First-principles data

formula & case & functional & remark & result \\
\hline
α-cristobalite SiO2(101) with 4.9 single silanols per nm² & band of the bend of OH bonded to Si (the 3rd highest in wavenumber of 3 such; one mode per cell) at the reacting site before the step Ge-O-H* + Hf(NMe2)4 → Ge-O-Hf(NMe2)3* + HNMe2 (earlier: GeCl4 binds at O-H and loses Cl as HCl, then H2O replaces the grafted group's Cl with OH, releasing HCl (three times)), 1.6 nm² cell & rev-vdW-DF2 & such values missed their lab check in r2SCAN+rVV10 & ν̃_harm 945 cm⁻¹ \\
β-Si3N4(0001) with NH2 and NH coverages of 6.0 and 6.0 nm⁻² & band of the antisymmetric N-H stretch of weakly hydrogen-bonded NH2 bonded to Si (3 modes per cell) at the reacting site before the step N-H* + RuCp2 → N-Ru(C5H5)* + CpH, 1.5 nm² supercell & rev-vdW-DF2 & such values missed their lab check in r2SCAN+rVV10 & intensity-weighted harmonic frequency ΣI_iω_i/ΣI_i 3491 cm⁻¹ \\